1. Al₂AsSb (P-4m2, no. 115), Nᵢ, alloy with an ordered atomic arrangement: r²SCAN+rVV10 distance between N and its nearest neighbor Al in the +1 charge state 1.81 Å, distance between N and its nearest neighbor Al in the 0 charge state 1.81 Å, distance between N and its nearest neighbor Al in the -2 charge state 1.89 Å, distance between N and its nearest neighbor Al in the -3 charge state 1.92 Å
2. AlGaSb₂ (P-4m2, no. 115), Nᵢ, alloy with an ordered atomic arrangement: HSE06 distance between N and its nearest neighbor Al in the 0 charge state 1.82 Å, distance between N and its nearest neighbor Al in the -1 charge state 1.80 Å